Computed values

| crystal | case | method | remark | result |
|---|---|---|---|---|
| amorphous HfO2 with 6.7 OH per nm² | reaction O-H* + Hf(MeCp)2Me(OMe) → O-Hf(MeCp)2Me* + MeOH (Hf(MeCp)2Me(OMe) = methoxo(methyl)bis(methylcyclopentadienyl)hafnium) at a full inhibitor layer of ethanol (bound by EtOH + OH* → C2H5O* + H2O; 5.9 per nm²), 1.19 nm² cell, gas at 10 Pa | transition-state theory on optB88-vdW//r²SCAN+rVV10 | not checked against measurements; a surface atom is drawn up, over an unknown barrier; an unconfirmed saddle; one patch of a glass that a learned potential made; with estimated vibrations | Arrhenius activation energy of the reaction from the adsorbed state (250 °C) 2.84 eV; log10 of the rate constant of the reaction from the adsorbed state in s⁻¹ (250 °C) -16.5; log10 of the reverse rate constant in s⁻¹ (250 °C) 4.3; log10 of the reaction probability per collision (250 °C) -25.4 |
| bare tungsten(110) | pentakis(dimethylamido)tantalum adsorbed on a full inhibitor layer of aniline (bound by aniline → C6H6N* + ½ H2; 2.7 per nm²), less one molecule per cell,, 1.48 nm² cell, gas at 10 Pa | transition-state theory on optB88-vdW//r²SCAN+rVV10 | not checked against measurements; with estimated vibrations | log10 of the equilibrium fractional coverage by the intact molecule, ignoring reactions (250 °C) -4.7 |
| bare TiN(100) surface | reaction [C4H9S]* + Mo(CO)6 → [C4H9S]Mo(CO)5* + CO at a full inhibitor layer of butanethiol (bound by BuSH → C4H9S* + ½ H2; 5.6 per nm²), less one molecule per cell,, 1.78 nm² cell | r²SCAN+rVV10 | an unconfirmed saddle; the reference layer relaxed to a lower form | reacting Mo-S distance at the transition state 3.39 Å; reacting Mo-C distance at the transition state 2.48 Å |
| amorphous SiO2 with 4.1 OH per nm² | reaction O-H* + HfCl4 → O-HfCl3* + HCl at a full inhibitor layer of (tert-butyl)(dimethylamino)dimethylsilane (bound by SiMe2(tBu)(NMe2) + H* → SiC6H15* + C2H7N; 2.1 per nm²), less one molecule per cell,, 1.45 nm² cell | HSE06-D3(BJ)//r²SCAN+rVV10 | not checked against measurements; one patch of a glass that a learned potential made; the slab has a lower form | transition-state energy (relative to the separated reactants) -0.67 eV; activation barrier (from the adsorbed state) 0.59 eV; shift of the transition-state energy by the inhibitor (inhibited less uninhibited surface, each at its best site) 0.06 eV; reaction energy (from the separated reactants to the adsorbed products) -0.83 eV; reaction energy (from the separated reactants to the separated products) -0.58 eV |
| bare Cu(111) | reaction [C6H6N]* + Si(NCO)4 → NCO* + [C6H6N]Si(NCO)3 at a full inhibitor layer of aniline (bound by aniline → C6H6N* + ½ H2; 5.4 per nm²), less one molecule per cell,, 1.48 nm² cell, gas at 10 Pa | transition-state theory on optB88-vdW//r²SCAN+rVV10 | not checked against measurements; with estimated vibrations | log10 of the rate constant of desorption of the gaseous product in s⁻¹ (250 °C) 11.8 |